* MgSnO3 (space group Cmcm): r²SCAN ΔE$_f$ -2.2 eV per atom
* Fe4MnCoPt4Ni2 (space group P4mm), 1 + 1 superlattice: r²SCAN ΔE$_f$ -0.2 eV per atom
* KRbBr$_2$F$_2$ (space group Cmme), periodic 2/2 multilayer: r²SCAN ΔE$_f$ -2.0 eV per atom
* TaIrRhZn intermetallic (space group I$\bar{4}$m2): PBEsol ΔE$_f$ -0.6 eV per atom
* Cr$_2$CN (space group C2/m), periodic 2/2 multilayer: PBEsol ΔE$_f$ -0.4 eV per atom
* V$_6$PdPt intermetallic (space group Pm$\bar{3}$), periodic 1/1 multilayer: HSE06 ΔE$_f$ -0.3 eV per atom
* TiNb2 (space group Cmcm): r²SCAN ΔE$_f$ 0.0 eV per atom
* Mg$_2$ZnAs$_2$ (magnesium zinc arsenide) (space group P3m1): WC ΔE$_f$ -0.5 eV per atom
* CrWMn2O8 (space group Amm2), 1 + 1 superlattice: r²SCAN ΔE$_f$ -2.1 eV per atom
* Ta2WAl (space group P4/mmm): LDA (remark: doubtful: it includes the strain energy of another functional's geometry) ΔE$_f$ -0.1 eV per atom
* Sr$_2$CdNBi (space group P4/mmm): PET-MAD-S 1.6 (machine-learned potential) ΔE$_f$ -0.8 eV per atom
* Ba$_3$GeO (space group Pm$\bar{3}$m): SOGGA ΔE$_f$ -1.3 eV per atom
* InBiSe$_2$ (indium bismuth selenide) (space group R$\bar{3}$m): N12 ΔE$_f$ -0.3 eV per atom
* fluorite-type tin dioxide: RPA@r2SCAN ΔE$_f$ -1.7 eV per atom; vs lab value: SnO2 (P42/mnm): formation enthalpy = -577.6 kJ/mol (298 K)
* PbMgSeTe (space group P6$_3$mc): PET-OMat-S (machine-learned potential) ΔE$_f$ -0.7 eV per atom
* TiCoRhSi (titanium cobalt rhodium silicide) (space group Cmme), periodic 1/1 multilayer: PET-OMat-S (machine-learned potential) ΔE$_f$ -0.7 eV per atom
* SrAuPb2 (space group Cmcm): r²SCAN ΔE$_f$ -0.5 eV per atom
* monoclinic Ti₂Zr₂TeSSe₆ (space group Pm, no. 6), superlattice with 2/2 periodicity: rev-vdW-DF2 ΔE$_f$ -1.2 eV per atom
* TaNb2WGa2 (space group P4mm), 1 + 1 superlattice: PBEsol+SOC (remark: doubtful: it includes the strain energy of another functional's geometry) ΔE$_f$ -0.1 eV per atom
* HfTiNb$_4$ intermetallic (space group C2/m), periodic 2/2 multilayer: PET-OMat-S (machine-learned potential) (remark: doubtful: this method may have relaxed the cell to another structure than the given one) ΔE$_f$ 0.1 eV per atom
* Cu$_{10}$InPb intermetallic (space group Pmmm): PBEsol ΔE$_f$ 0.1 eV per atom
* InTe (space group P63/mmc): PET-OMat-S (machine-learned potential) ΔE$_f$ -0.3 eV per atom; vs lab value: InTe (I4/mcm): formation enthalpy = -17.2 kcal/mol, or -0.373 eV/atom (298 K)
* Ti$_2$CO (space group P4/mmm): LAK (remark: doubtful: it includes the strain energy of another functional's geometry) ΔE$_f$ -1.8 eV per atom
* Sc$_2$ZrO (scandium zirconium oxide) (space group P6$_3$/mmc): HSE06 (remark: doubtful: it includes the strain energy of another functional's geometry) ΔE$_f$ -1.5 eV per atom